First-principles data

According to HSE06, Li2SrSnTeSe3 [Cm, no. 8] (remark: doubtful: it includes the strain energy of another functional's geometry) has an alloy formation enthalpy from the I-42m parent compounds Li2SrSnSe4 and Li2SrSnTe4 of 9.807 meV/atom.